DFT results

With PET-OMat-S (machine-learned potential), we obtain for In4N2PSb (space group P3m1) a lowest optical phonon at the zone centre (negative if imaginary) of 25.19 cm⁻¹. With GFN1-xTB (tight binding), we obtain for ZrTi2Se6 (space group R-3) (+4.5% biaxial strain in the (0001) plane, other dimensions held) (remark: doubtful: it relaxed to a cell whose proportions differ from the given one's by over 8%) a lowest optical phonon at the zone centre (negative if imaginary) of 72.31 cm⁻¹. With GGA-PBEsol, we obtain for ordered Mg0.5Zn0.5O (space group R3m) (at a pressure of 5 GPa) a lowest optical phonon at the zone centre (negative if imaginary) of 109.0 cm⁻¹, a mean lattice thermal conductivity at 300 K of 44.37 W/(m K), a lattice thermal conductivity across the c axis at 300 K of 50.27 W/(m K), a lattice thermal conductivity along the c axis at 300 K of 32.55 W/(m K) and a mean lattice thermal conductivity at 300 K with a single isotope of each element of 48.77 W/(m K). With r²SCAN, we obtain for PdLaAs (space group I4_1md) a lowest optical phonon at the zone centre (negative if imaginary) of 41.26 cm⁻¹. Calculations on Rb2CdF4 (space group I4/mmm) with HSE yield a lowest optical phonon at the zone centre (negative if imaginary) of 50.80 cm⁻¹. Calculations on Ba2SrSc (space group Pmmm) with GGA-PBEsol yield a lowest optical phonon at the zone centre (negative if imaginary) of 27.00 cm⁻¹. Calculations on AgZr2Lu2 (space group I4/mmm) (constrained to the Sc2Zr2Ag lattice) with GGA-PBEsol yield a lowest optical phonon at the zone centre (negative if imaginary) of 64.23 cm⁻¹. With PET-MAD-S 1.6 (machine-learned potential), we obtain for GaRhS (space group Pmn2_1) ([010] axis strained uniaxially by +1%) a lowest optical phonon at the zone centre (negative if imaginary) of 89.36 cm⁻¹. Calculations on Ni2PtAg3Bi6 (space group R-3) (-0.5% biaxial strain in the (0001) plane) with r²SCAN yield a lowest optical phonon at the zone centre (negative if imaginary) of 54.70 cm⁻¹. With MACE-MPA-0 (machine-learned potential), we obtain for Hf2PtNiGe2 (space group R3m) a lowest optical phonon at the zone centre (negative if imaginary) of 78.49 cm⁻¹. Calculations on In2BiSbTe6 (space group Pm) with r²SCAN+rVV10 yield a lowest optical phonon at the zone centre (negative if imaginary) of 33.49 cm⁻¹. With r²SCAN+rVV10, we obtain for stannous telluride (space group R-3m) (+0.75% isotropic strain within the (0001) plane) a lowest optical phonon at the zone centre (negative if imaginary) of 51.25 cm⁻¹. Calculations on ordered Ba0.5Ca0.5AgAs (space group P-3m1) (-2% isotropic strain within the (11-20) plane) with BEEF-vdW yield a lowest optical phonon at the zone centre (negative if imaginary) of 31.63 cm⁻¹. With GGA-PBEsol, we obtain for SnSr2BaN (space group P4/mmm) a lowest optical phonon at the zone centre (negative if imaginary) of 62.07 cm⁻¹, a resistivity from phonons at 300 K (in the basal plane) of 74.92 μΩ cm, a resistivity from phonons at 300 K (along c) of 34.21 μΩ cm, an electron-phonon coupling constant λ of 0.443 and an electrons' mean free path at 300 K of 3.921 nm. Calculations on PdLa3Ba (space group Pm-3m) with LDA yield a lowest optical phonon at the zone centre (negative if imaginary) of -52.76 cm⁻¹. Calculations on Ag2BeGeTe3Se (space group P1) (+3% isotropic strain within the (001) plane) with HSE yield a lowest optical phonon at the zone centre (negative if imaginary) of 29.02 cm⁻¹. With r²SCAN, we obtain for Sr2MgP2 (space group Cmc21) a lowest optical phonon at the zone centre (negative if imaginary) of 85.08 cm⁻¹, a mean lattice thermal conductivity at 300 K of 3.429 W/(m K) and a mean lattice thermal conductivity at 300 K with a single isotope of each element of 3.458 W/(m K). Calculations on Sr2SnI6 (space group C2/m) (+3% biaxial strain in the (001) plane) with PET-OMat-S+D3(BJ) (machine-learned potential) yield a lowest optical phonon at the zone centre (negative if imaginary) of 16.71 cm⁻¹. Calculations on Sr2NbO4 (space group I4/mmm) with GGA-PBEsol yield a lowest optical phonon at the zone centre (negative if imaginary) of 87.96 cm⁻¹. With HSE, we obtain for CrWB2 (space group Amm2) a lowest optical phonon at the zone centre (negative if imaginary) of 222.3 cm⁻¹. With r²SCAN, we obtain for V2Ba2Se2OF2 (space group I4/mmm) (remark: not the ground state) a lowest optical phonon at the zone centre (negative if imaginary) of 71.33 cm⁻¹. With SOGGA, we obtain for YLa2Mg (space group P4mm) (-0.8% isotropic strain within the (001) plane) a lowest optical phonon at the zone centre (negative if imaginary) of 68.65 cm⁻¹. With r²SCAN, we obtain for Ga5PBi2Sb2 (space group R3m) a lowest optical phonon at the zone centre (negative if imaginary) of 27.65 cm⁻¹. With GGA-PBEsol, we obtain for TiMoGe2Si2 (space group C2) a lowest optical phonon at the zone centre (negative if imaginary) of 130.4 cm⁻¹, an electron-phonon coupling constant λ of 0.457 and an electrons' mean free path at 300 K of 5.009 nm. With r²SCAN, we obtain for TaAgZnIn (space group P4mm) (on the lattice of ZrAgZnIn) a lowest optical phonon at the zone centre (negative if imaginary) of 61.85 cm⁻¹. Calculations on CuAgHf (space group P4/nmm) with HSE yield a lowest optical phonon at the zone centre (negative if imaginary) of 73.73 cm⁻¹. With HSE06+D3, we obtain for nitrogen(IV) oxide (space group Im-3) (at a pressure of 1 GPa) a lowest optical phonon at the zone centre (negative if imaginary) of 65.67 cm⁻¹. Calculations on C15 TiCo2 (space group Fd-3m) with r²SCAN yield a lowest optical phonon at the zone centre (negative if imaginary) of 16.74 cm⁻¹. Calculations on ordered CoNiAs0.25P0.75 (space group I4mm) with PET-OMAD-S (machine-learned potential) yield a lowest optical phonon at the zone centre (negative if imaginary) of 50.53 cm⁻¹. Calculations on B2 FeCo (+1.2% isotropic strain within the (110) plane) with MEAM (force field) yield a lowest optical phonon at the zone centre (negative if imaginary) of 264.5 cm⁻¹. With MACE-MPA-0 (machine-learned potential), we obtain for AlB2-type calcium disilicide (space group P6/mmm) a lowest optical phonon at the zone centre (negative if imaginary) of -60.72 cm⁻¹. With PET-OMat-S (machine-learned potential), we obtain for ordered Mg0.4Cd0.4Hg0.2Te (space group R3m) (-3.6% isotropic strain within the (0001) plane) a lowest optical phonon at the zone centre (negative if imaginary) of 17.75 cm⁻¹.